formula, space group, case, functional, remark, result
HfTi3C2, "Pm, #6", -, DFT (PBEsol), -, bulk modulus 142 GPa
Hf3MoCN3, "Pm-3m, #221", -, MACE-MPA-0 (machine-learned potential), -, volume 11.5 Å³/atom
ScSb3STe5, "Pm, #6", -, rVV10, without LO-TO splitting, highest zone-center phonon 217 cm-1
Ba2RhVO6, "Fm-3m, #225", -, DFT (PBEsol), doubtful: the gap is so narrow that the bands may be inverted, electron effective mass 0.32 m_e
In6P5As, "Pmm2, #25", -, GFN1-xTB (tight binding), -, elastic Debye temperature 241.9 K
Ba2CaNbO6, C2/m, "-4.5% uniaxial strain along [100], other dimensions held", r2SCAN meta-GGA, without LO-TO splitting, highest zone-center phonon 786 cm-1
Lu3BiO4Br4, I4mm, -, DFT (PBEsol), -, hole mass (harmonic mean over directions) 1.219 m_e
Y3CoAl3Sn2, "P-62m, #189", -, MS2, -, computed band gap 0.00 eV
ScCoNiB2, "I-4m2, #119", -, SevenNet-0 (machine-learned potential), -, volume 10.3 Å³/atom
AgAl2O3I, "Cm, #8", -, HSE12, -, volume 16.1 Å³/atom
Nb3Fe3Ni3InGa2, "Imm2, #44", -, DFT-LDA, -, density of states within about 0.4 eV of the Fermi level 0.902 states/eV per atom; spin polarisation near the Fermi level -3.76 %; largest spin moment on one atom 0.975 μB
Nb4Rh4Sn3Sb, "P-43m, #215", under biaxial strain of +1% in the (111) plane, DFT-LDA, -, computed band gap 0.00 eV
LaPdGe2Si, "I4mm, #107", -, HSE06 hybrid DFT, -, elastic constant C33 152.3 GPa; elastic constant C44 58.90 GPa; Poisson's ratio (Hill average) 0.327; longitudinal speed of sound in a polycrystal 4.707 km/s; transverse speed of sound in a polycrystal 2.389 km/s; elastic Debye temperature 296.6 K
KNaTiF6, "P312, #149", under biaxial strain of +2% in the (10-10) plane, DFT (PBEsol), -, lowest optical phonon at the zone centre (negative if imaginary) 64.38 cm⁻¹; mean electronic relative permittivity 2.003; long-wavelength refractive index (mean over directions) 1.415
PtRh2Cd, "Cmmm, #65", -, r2SCAN meta-GGA, -, formation energy -0.06 eV/atom
K5AgO2S, P4/mmm, on the lattice of K5AuO2S, DFT (PBEsol), without LO-TO splitting, highest zone-center phonon 563 cm-1